Simulation summary

| formula | symmetry | method | remark | net magnetic moment μ [μB/atom] |
|---|---|---|---|---|
| K₂SiP₂ | #72 | HSE | - | 0.00 |
| Tl₃SbS₃ | #160 | r²SCAN | - | 0.00 |
| Ni₆Sc₁₂Ge | #204 | r²SCAN | - | 0.04 |
| Bi₁₃O₂₀ | #195 | r2SCAN+rVV10 | - | 0.00 |
| Cu₁₂AuO₁₆P₃ | #8 | r²SCAN | the magnetic order is undecided | 0.12 |
| NiCo₃Si₈ | #221 | revTPSS | - | 0.00 |
| ZnFe₃ | #225 | r²SCAN | - | 1.98 |
| TiHfO₄ | #113 | r²SCAN | - | 0.00 |